| Formula | Symmetry | System | Functional | Remark | Result |
|---|---|---|---|---|---|
| 3C-SiC | - | C-site S (S_C), defects of charge +2 at 1 × 10²⁰ cm⁻³, no scattering by free electrons or holes | HSE06 (partly with r2SCAN force constants) + T-matrix and Boltzmann transport | the same calculation in r2SCAN missed its lab check on dopants that give free carriers; the defect's scattering is probably a little low | mean phonon-defect scattering rate τ⁻¹ at 2 THz from the force-constant perturbation V_K alone 0.028 ns⁻¹; mean phonon-defect scattering rate τ⁻¹ at 3 THz from the force-constant perturbation V_K alone 0.17 ns⁻¹; mean phonon-defect scattering rate τ⁻¹ at 4 THz from the force-constant perturbation V_K alone 0.70 ns⁻¹; mean phonon-defect scattering rate τ⁻¹ at 6 THz from the force-constant perturbation V_K alone 6.7 ns⁻¹; mean phonon-defect scattering rate τ⁻¹ at 8 THz from the force-constant perturbation V_K alone 67 ns⁻¹; mean phonon-defect scattering rate τ⁻¹ at 12 THz from the force-constant perturbation V_K alone 52 ns⁻¹ |
| Al1 N1 | - | Al-site Mo (Mo_Al), charge state +1, 2 unpaired electrons, free-carrier scattering neglected, defect concentration 1 × 10²⁰ cm⁻³ | PBEsol (partly with r2SCAN force constants) + T-matrix and Boltzmann transport | the same calculation in r2SCAN missed its lab check on dopants that give free carriers; the defect's scattering is probably a little low; leaves out scattering by the defect's spin or reorientation | mean phonon-defect scattering rate τ⁻¹ at 2 THz from the force-constant perturbation V_K alone 0.65 ns⁻¹; mean phonon-defect scattering rate τ⁻¹ at 3 THz from the force-constant perturbation V_K alone 4.5 ns⁻¹; mean phonon-defect scattering rate τ⁻¹ at 4 THz from the force-constant perturbation V_K alone 28 ns⁻¹; mean phonon-defect scattering rate τ⁻¹ at 6 THz from the force-constant perturbation V_K alone 71 ns⁻¹; mean phonon-defect scattering rate τ⁻¹ at 8 THz from the force-constant perturbation V_K alone 65 ns⁻¹; mean phonon-defect scattering rate τ⁻¹ at 12 THz from the force-constant perturbation V_K alone 46 ns⁻¹ |
| rutile SnO₂ | P4₂/mnm, tetragonal | Sn-site Li (Li_Sn), defects of charge -3 at 1 × 10²⁰ cm⁻³, no scattering by free electrons or holes | PBEsol (partly with r2SCAN force constants) + T-matrix and Boltzmann transport | the same calculation in r2SCAN missed its lab check on dopants that give free carriers; the defect's scattering is probably a little low | mean phonon-defect scattering rate τ⁻¹ at 1.5 THz from the force-constant perturbation V_K alone 8.0 ns⁻¹; mean phonon-defect scattering rate τ⁻¹ at 2 THz from the force-constant perturbation V_K alone 110 ns⁻¹; mean phonon-defect scattering rate τ⁻¹ at 3 THz from the force-constant perturbation V_K alone 91 ns⁻¹; mean phonon-defect scattering rate τ⁻¹ at 4 THz from the force-constant perturbation V_K alone 110 ns⁻¹; mean phonon-defect scattering rate τ⁻¹ at 6 THz from the force-constant perturbation V_K alone 150 ns⁻¹; mean phonon-defect scattering rate τ⁻¹ at 8 THz from the force-constant perturbation V_K alone 110 ns⁻¹ |
| C | Fd3̄m, cubic | substitutional Cd dopant (Cd_C), charge state +1, 3 unpaired electrons, free-carrier scattering neglected, defect concentration 1 × 10²⁰ cm⁻³ | HSE06 (partly with r2SCAN force constants) + T-matrix and Boltzmann transport | the same calculation in r2SCAN missed its lab check on dopants that give free carriers; leaves out scattering by the defect's spin or reorientation; from a small supercell, whose images affect the defect strongly | mean phonon-defect scattering rate τ⁻¹ at 4 THz from the force-constant perturbation V_K alone 0.44 ns⁻¹; mean phonon-defect scattering rate τ⁻¹ at 6 THz from the force-constant perturbation V_K alone 2.5 ns⁻¹; mean phonon-defect scattering rate τ⁻¹ at 8 THz from the force-constant perturbation V_K alone 11 ns⁻¹; mean phonon-defect scattering rate τ⁻¹ at 12 THz from the force-constant perturbation V_K alone 320 ns⁻¹; mean phonon-defect scattering rate τ⁻¹ at 16 THz from the force-constant perturbation V_K alone 130 ns⁻¹; mean phonon-defect scattering rate τ⁻¹ at 24 THz from the force-constant perturbation V_K alone 110 ns⁻¹ |
| zinc-blende GeSi | - | Si-site Pb (Pb_Si), ordered host, 1×10²⁰ defects per cm³ in charge state 0 | HSE06 (partly with r2SCAN force constants) + T-matrix and Boltzmann transport | the same calculation in r2SCAN missed its lab check; the real, disordered material conducts heat much less well | mean phonon-defect scattering rate τ⁻¹ at 0.5 THz from the force-constant perturbation V_K alone 0.0023 ns⁻¹; mean phonon-defect scattering rate τ⁻¹ at 1 THz from the force-constant perturbation V_K alone 0.039 ns⁻¹; mean phonon-defect scattering rate τ⁻¹ at 1.5 THz from the force-constant perturbation V_K alone 0.26 ns⁻¹; mean phonon-defect scattering rate τ⁻¹ at 2 THz from the force-constant perturbation V_K alone 1.9 ns⁻¹; mean phonon-defect scattering rate τ⁻¹ at 3 THz from the force-constant perturbation V_K alone 61 ns⁻¹; mean phonon-defect scattering rate τ⁻¹ at 4 THz from the force-constant perturbation V_K alone 28 ns⁻¹ |
| Al1 As1 | - | As-site H (H_As), charge state 0, off-center H resembling a vacancy-interstitial pair, defect density 1e20 cm⁻³ | r2SCAN + T-matrix and Boltzmann transport | this method missed its lab check | mean phonon-defect scattering rate τ⁻¹ at 0.5 THz from the force-constant perturbation V_K alone 0.075 ns⁻¹; mean phonon-defect scattering rate τ⁻¹ at 1 THz from the force-constant perturbation V_K alone 1.9 ns⁻¹; mean phonon-defect scattering rate τ⁻¹ at 1.5 THz from the force-constant perturbation V_K alone 39 ns⁻¹; mean phonon-defect scattering rate τ⁻¹ at 2 THz from the force-constant perturbation V_K alone 160 ns⁻¹; mean phonon-defect scattering rate τ⁻¹ at 3 THz from the force-constant perturbation V_K alone 73 ns⁻¹; mean phonon-defect scattering rate τ⁻¹ at 4 THz from the force-constant perturbation V_K alone 89 ns⁻¹ |
| diamond cubic Si | Fd-3m | interstitial Mg, charge +2, no free-carrier scattering, 1e20 defects/cm³ | HSE06 (partly with r2SCAN force constants) + T-matrix and Boltzmann transport | the same calculation in r2SCAN missed its lab check on dopants that give free carriers | mean phonon-defect scattering rate τ⁻¹ at 1 THz from the force-constant perturbation V_K alone 0.011 ns⁻¹; mean phonon-defect scattering rate τ⁻¹ at 1.5 THz from the force-constant perturbation V_K alone 0.064 ns⁻¹; mean phonon-defect scattering rate τ⁻¹ at 2 THz from the force-constant perturbation V_K alone 0.24 ns⁻¹; mean phonon-defect scattering rate τ⁻¹ at 3 THz from the force-constant perturbation V_K alone 2.5 ns⁻¹; mean phonon-defect scattering rate τ⁻¹ at 4 THz from the force-constant perturbation V_K alone 32 ns⁻¹; mean phonon-defect scattering rate τ⁻¹ at 6 THz from the force-constant perturbation V_K alone 96 ns⁻¹ |
| In1 P1 | - | In-site La (La_In), charge state 0, 1×10²⁰ defects per cm³ | PBEsol (partly with r2SCAN force constants) + T-matrix and Boltzmann transport | the same calculation in r2SCAN missed its lab check; from a small supercell, whose images affect the defect strongly | mean phonon-defect scattering rate τ⁻¹ at 0.5 THz from the force-constant perturbation V_K alone 0.55 ns⁻¹; mean phonon-defect scattering rate τ⁻¹ at 1 THz from the force-constant perturbation V_K alone 67 ns⁻¹; mean phonon-defect scattering rate τ⁻¹ at 1.5 THz from the force-constant perturbation V_K alone 88 ns⁻¹; mean phonon-defect scattering rate τ⁻¹ at 2 THz from the force-constant perturbation V_K alone 48 ns⁻¹; mean phonon-defect scattering rate τ⁻¹ at 3 THz from the force-constant perturbation V_K alone 2.3 ns⁻¹ |
| alpha-Al₂O₃ | R3̄c, rhombohedral | Al-site P (P_Al), defects of charge +2 at 1 × 10²⁰ cm⁻³, no scattering by free electrons or holes | r2SCAN + T-matrix and Boltzmann transport | this method missed its lab check on dopants that give free carriers; the defect's scattering is probably a little low | mean phonon-defect scattering rate τ⁻¹ at 2 THz from the force-constant perturbation V_K alone 0.18 ns⁻¹; mean phonon-defect scattering rate τ⁻¹ at 3 THz from the force-constant perturbation V_K alone 1.1 ns⁻¹; mean phonon-defect scattering rate τ⁻¹ at 4 THz from the force-constant perturbation V_K alone 4.1 ns⁻¹; mean phonon-defect scattering rate τ⁻¹ at 6 THz from the force-constant perturbation V_K alone 57 ns⁻¹; mean phonon-defect scattering rate τ⁻¹ at 8 THz from the force-constant perturbation V_K alone 96 ns⁻¹; mean phonon-defect scattering rate τ⁻¹ at 12 THz from the force-constant perturbation V_K alone 130 ns⁻¹ |
| Ga1 P1 | - | Ga-site La (La_Ga), charge state 0, 1×10²⁰ defects per cm³ | r2SCAN + T-matrix and Boltzmann transport | this method missed its lab check; rough, as an atom is too loosely held to be harmonic | mean phonon-defect scattering rate τ⁻¹ at 0.5 THz from the force-constant perturbation V_K alone 0.26 ns⁻¹; mean phonon-defect scattering rate τ⁻¹ at 1 THz from the force-constant perturbation V_K alone 14 ns⁻¹; mean phonon-defect scattering rate τ⁻¹ at 1.5 THz from the force-constant perturbation V_K alone 160 ns⁻¹; mean phonon-defect scattering rate τ⁻¹ at 2 THz from the force-constant perturbation V_K alone 39 ns⁻¹; mean phonon-defect scattering rate τ⁻¹ at 3 THz from the force-constant perturbation V_K alone 79 ns⁻¹ |
| β-Si₃N₄ | - | Si-site Mn (Mn_Si), charge state -2, 5 unpaired electrons, free-carrier scattering neglected, defect concentration 1 × 10²⁰ cm⁻³ | r2SCAN + T-matrix and Boltzmann transport | this method missed its lab check on dopants that give free carriers; the defect's scattering is probably a little low; leaves out scattering by the defect's spin or reorientation; this method makes the pure crystal's conductivity far too high | mean phonon-defect scattering rate τ⁻¹ at 2 THz from the force-constant perturbation V_K alone 1.3 ns⁻¹; mean phonon-defect scattering rate τ⁻¹ at 3 THz from the force-constant perturbation V_K alone 18 ns⁻¹; mean phonon-defect scattering rate τ⁻¹ at 4 THz from the force-constant perturbation V_K alone 35 ns⁻¹; mean phonon-defect scattering rate τ⁻¹ at 6 THz from the force-constant perturbation V_K alone 250 ns⁻¹; mean phonon-defect scattering rate τ⁻¹ at 8 THz from the force-constant perturbation V_K alone 190 ns⁻¹; mean phonon-defect scattering rate τ⁻¹ at 12 THz from the force-constant perturbation V_K alone 140 ns⁻¹ |
| Ga1 In1 O4 Zn1 | R3m, rhombohedral | In-site Zr (Zr_In), ordered cell, defect charge +1, defect density 1e20 cm⁻³, scattering by free carriers not included | r2SCAN + T-matrix and Boltzmann transport | this method missed its lab check on dopants that give free carriers; the defect's scattering is probably a little low; the change in the bonds probably reaches beyond the atoms calculated; the real, disordered material conducts heat much less well | mean phonon-defect scattering rate τ⁻¹ at 0.5 THz from the force-constant perturbation V_K alone 0.0024 ns⁻¹; mean phonon-defect scattering rate τ⁻¹ at 1 THz from the force-constant perturbation V_K alone 0.038 ns⁻¹; mean phonon-defect scattering rate τ⁻¹ at 1.5 THz from the force-constant perturbation V_K alone 0.22 ns⁻¹; mean phonon-defect scattering rate τ⁻¹ at 2 THz from the force-constant perturbation V_K alone 9.5 ns⁻¹; mean phonon-defect scattering rate τ⁻¹ at 3 THz from the force-constant perturbation V_K alone 28 ns⁻¹; mean phonon-defect scattering rate τ⁻¹ at 4 THz from the force-constant perturbation V_K alone 34 ns⁻¹ |
| zinc-blende BP | - | B-site Cr (Cr_B), neutral charge state, spin moment 3 μ_B, defect density 1×10²⁰ cm⁻³ | HSE06 (partly with r2SCAN force constants) + T-matrix and Boltzmann transport | the same calculation in r2SCAN missed its lab check; leaves out scattering by the defect's spin or reorientation; rough, as its electronic state depends on the k-points; rough, as an atom is too loosely held to be harmonic | mean phonon-defect scattering rate τ⁻¹ at 1.5 THz from the force-constant perturbation V_K alone 670 ns⁻¹; mean phonon-defect scattering rate τ⁻¹ at 2 THz from the force-constant perturbation V_K alone 90 ns⁻¹; mean phonon-defect scattering rate τ⁻¹ at 3 THz from the force-constant perturbation V_K alone 43 ns⁻¹; mean phonon-defect scattering rate τ⁻¹ at 4 THz from the force-constant perturbation V_K alone 38 ns⁻¹; mean phonon-defect scattering rate τ⁻¹ at 6 THz from the force-constant perturbation V_K alone 170 ns⁻¹; mean phonon-defect scattering rate τ⁻¹ at 8 THz from the force-constant perturbation V_K alone 170 ns⁻¹ |
| O1 Zn1 | - | Zn-site Y (Y_Zn), defects of charge +1 at 1 × 10²⁰ cm⁻³, no scattering by free electrons or holes | PBEsol (partly with r2SCAN force constants) + T-matrix and Boltzmann transport | the same calculation in r2SCAN missed its lab check on dopants that give free carriers; the defect's scattering is probably a little low; the longest shear waves are probably too slow | mean phonon-defect scattering rate τ⁻¹ at 0.5 THz from the force-constant perturbation V_K alone 0.32 ns⁻¹; mean phonon-defect scattering rate τ⁻¹ at 1 THz from the force-constant perturbation V_K alone 4.6 ns⁻¹ |
| B1 N1 | F4̄3m, cubic | O in an interstitial position (Oᵢ), defects of charge -2 at 1 × 10²⁰ cm⁻³, no scattering by free electrons or holes | HSE06 (partly with r2SCAN force constants) + T-matrix and Boltzmann transport | the same calculation in r2SCAN missed its lab check on dopants that give free carriers; the defect's scattering is probably a little low | mean phonon-defect scattering rate τ⁻¹ at 3 THz from the force-constant perturbation V_K alone 0.85 ns⁻¹; mean phonon-defect scattering rate τ⁻¹ at 4 THz from the force-constant perturbation V_K alone 2.8 ns⁻¹; mean phonon-defect scattering rate τ⁻¹ at 6 THz from the force-constant perturbation V_K alone 16 ns⁻¹; mean phonon-defect scattering rate τ⁻¹ at 8 THz from the force-constant perturbation V_K alone 56 ns⁻¹; mean phonon-defect scattering rate τ⁻¹ at 12 THz from the force-constant perturbation V_K alone 300 ns⁻¹; mean phonon-defect scattering rate τ⁻¹ at 16 THz from the force-constant perturbation V_K alone 250 ns⁻¹ |
| Ga1 N1 | - | Ga-site W (W_Ga), defects of charge +3 at 1 × 10²⁰ cm⁻³, no scattering by free electrons or holes | HSE06 (partly with r2SCAN force constants) + T-matrix and Boltzmann transport | the same calculation in r2SCAN missed its lab check on dopants that give free carriers; the defect's scattering is probably a little low; from a small supercell, whose images affect the defect strongly | mean phonon-defect scattering rate τ⁻¹ at 1 THz from the force-constant perturbation V_K alone 0.060 ns⁻¹; mean phonon-defect scattering rate τ⁻¹ at 1.5 THz from the force-constant perturbation V_K alone 0.32 ns⁻¹; mean phonon-defect scattering rate τ⁻¹ at 2 THz from the force-constant perturbation V_K alone 1.1 ns⁻¹; mean phonon-defect scattering rate τ⁻¹ at 3 THz from the force-constant perturbation V_K alone 6.6 ns⁻¹; mean phonon-defect scattering rate τ⁻¹ at 4 THz from the force-constant perturbation V_K alone 33 ns⁻¹; mean phonon-defect scattering rate τ⁻¹ at 6 THz from the force-constant perturbation V_K alone 89 ns⁻¹ |